Relaxed structures from a DFT study of C on P's site next to a vacancy of P in InP (F-43m)

They can include metastable forms, forms that only their symmetry keeps from distorting, and reference structures, such as a clean host or a free molecule. Many lattices were held, and may come from another functional. Learned potentials proposed many of the starting structures, and made any amorphous part.

A supercell with the defect (1 C, 108 In and 106 P atoms), relaxed in r2SCAN:
215
Lattice="0 0 17.7201 0 17.7203 0 -17.7203 0 0" pbc="T T T"
In -5.913 0.035 0.021
In -14.817 2.913 0.015
In -8.861 2.958 0.005
In -11.828 5.89 0.012
In -5.914 5.927 0.004
In -0.01 5.907 0.014
In -14.769 8.856 0.005
In -8.864 8.878 0.007
In -2.947 8.883 0.037
In -11.831 11.838 0.01
In -5.867 11.818 0.034
In -0.006 11.774 0.049
In -14.832 14.809 0.028
In -8.854 14.771 0.007
In -11.818 17.714 0.015
In -0.375 17.596 0.33
P -16.327 1.422 1.47
P -4.369 1.448 1.474
P -10.333 1.472 1.482
P -13.314 4.402 1.48
P -7.36 4.414 1.48
P -1.475 4.418 1.479
P -16.24 7.381 1.482
P -10.333 7.376 1.48
P -4.425 7.387 1.485
P -13.288 10.335 1.481
P -7.368 10.347 1.489
P -1.491 10.357 1.541
P -16.289 13.299 1.52
P -10.333 13.295 1.482
P -13.296 16.236 1.489
P -7.366 16.239 1.478
P -4.347 13.268 1.563
In -2.644 17.596 2.616
In -5.868 2.924 2.948
In -14.81 17.703 2.933
In -11.825 2.936 2.96
In -17.695 2.966 2.979
In -14.749 5.918 2.96
In -8.836 5.903 2.955
In -2.933 5.909 2.952
In -17.699 8.866 2.966
In -11.797 8.866 2.964
In -5.86 8.896 2.966
In -14.772 11.785 2.971
In -8.836 11.839 2.963
In -11.816 14.761 2.966
In -5.847 14.81 2.962
In -8.845 17.715 2.953
In -2.729 11.958 3.152
In -17.691 14.356 3.377
P -4.193 16.24 4.28
P -7.336 1.442 4.424
P -1.468 1.42 4.359
P -13.319 1.452 4.421
P -10.326 4.417 4.425
P -4.412 4.423 4.419
P -16.229 4.454 4.444
P -13.29 7.406 4.443
P -7.356 7.398 4.42
P -1.475 7.394 4.436
P -10.316 10.351 4.431
P -4.374 10.394 4.411
P -13.297 13.286 4.436
P -7.337 13.311 4.421
P -16.283 16.209 4.425
P -10.328 16.239 4.428
P -16.291 10.381 4.464
C -1.481 13.241 4.48
In -2.761 14.601 5.708
In -0.18 11.936 5.791
In -5.762 17.662 5.798
In -8.834 2.928 5.89
In -2.935 2.909 5.855
In -14.766 2.951 5.907
In -11.806 5.905 5.903
In -5.894 5.898 5.894
In -0.002 5.922 5.915
In -14.791 8.892 5.907
In -8.843 8.861 5.902
In -2.965 8.876 5.904
In -11.802 11.82 5.91
In -5.873 11.818 5.909
In -14.772 14.756 5.934
In -8.83 14.77 5.896
In -11.817 17.713 5.893
In -0.023 17.706 5.913
P -16.291 13.264 7.34
P -4.366 13.325 7.31
P -1.49 16.182 7.331
P -7.315 16.258 7.322
P -16.246 1.466 7.371
P -10.329 1.464 7.368
P -4.405 1.453 7.354
P -13.284 4.425 7.385
P -7.374 4.42 7.37
P -1.474 4.404 7.355
P -16.24 7.392 7.392
P -10.329 7.386 7.379
P -4.427 7.379 7.377
P -13.288 10.346 7.384
P -7.37 10.346 7.374
P -1.48 10.364 7.359
P -10.319 13.302 7.378
P -13.288 16.244 7.387
In -5.89 2.932 8.831
In -8.852 5.899 8.849
In -2.942 5.892 8.837
In 0 8.892 8.842
In -14.793 11.824 8.835
In -2.965 11.83 8.833
In -17.711 14.77 8.837
In -5.862 14.763 8.804
In -8.829 17.704 8.823
In -2.935 17.678 8.817
In -14.774 -0.002 8.862
In -11.804 2.939 8.856
In 0.001 2.943 8.85
In -14.766 5.903 8.864
In -11.811 8.864 8.857
In -5.902 8.86 8.851
In -8.847 11.817 8.855
In -11.807 14.763 8.862
P -13.292 1.471 10.341
P -7.378 1.471 10.318
P -1.482 1.456 10.312
P -16.246 4.419 10.339
P -10.336 4.428 10.332
P -4.425 4.421 10.317
P -13.291 7.388 10.34
P -7.383 7.385 10.33
P -1.47 7.386 10.316
P -10.335 10.347 10.335
P -4.429 10.348 10.324
P -16.246 10.352 10.343
P -13.307 13.296 10.329
P -7.36 13.309 10.308
P -1.474 13.293 10.321
P -16.246 16.239 10.336
P -4.421 16.237 10.32
P -10.335 16.256 10.33
In -14.776 2.937 11.828
In -8.862 2.942 11.801
In -2.946 2.947 11.795
In -11.816 5.903 11.814
In -5.902 5.901 11.798
In -0.006 5.904 11.812
In -14.772 8.868 11.817
In -8.861 8.864 11.811
In -2.952 8.865 11.792
In -11.822 11.824 11.81
In -5.909 11.821 11.799
In -0.003 11.838 11.816
In -14.768 14.776 11.826
In -8.859 14.764 11.793
In -2.944 14.765 11.798
In -11.838 17.708 11.836
In -5.896 17.715 11.791
In -0.006 17.718 11.804
P -16.26 1.462 13.309
P -10.345 1.474 13.291
P -4.435 1.483 13.278
P -13.296 4.425 13.294
P -7.392 4.433 13.277
P -1.48 4.419 13.299
P -16.247 7.382 13.294
P -10.342 7.389 13.291
P -4.432 7.394 13.277
P -13.297 10.349 13.299
P -1.468 10.337 13.287
P -7.386 10.35 13.289
P -16.253 13.313 13.312
P -10.343 13.303 13.296
P -4.425 13.293 13.285
P -1.48 16.243 13.29
P -13.343 16.261 13.346
P -7.39 16.253 13.276
In -5.929 14.759 14.741
In -8.869 0 14.769
In -2.931 0.037 14.752
In -11.834 2.938 14.777
In -0.011 2.933 14.797
In -5.91 2.967 14.756
In -14.774 5.899 14.775
In -8.87 5.906 14.766
In -2.948 5.931 14.762
In -17.719 8.86 14.779
In -11.817 8.868 14.773
In -5.909 8.868 14.763
In -14.771 11.83 14.778
In -8.857 11.826 14.779
In -2.957 11.803 14.757
In -17.704 14.813 14.794
In -11.838 14.77 14.782
In -14.865 17.703 14.865
P -7.385 1.485 16.236
P -10.347 4.424 16.244
P -4.446 4.463 16.227
P -13.29 7.38 16.248
P -7.395 7.396 16.242
P -10.34 16.24 16.249
P -4.452 16.286 16.216
P -13.312 1.461 16.263
P -1.479 1.451 16.296
P -16.255 4.426 16.256
P -1.481 7.401 16.264
P -16.244 10.345 16.253
P -4.422 10.338 16.252
P -10.349 10.357 16.254
P -13.335 13.322 16.278
P -7.359 13.288 16.268
P -1.443 13.283 16.254
P -16.421 16.312 16.419
In -3.114 14.642 17.572
In -2.978 2.978 17.692
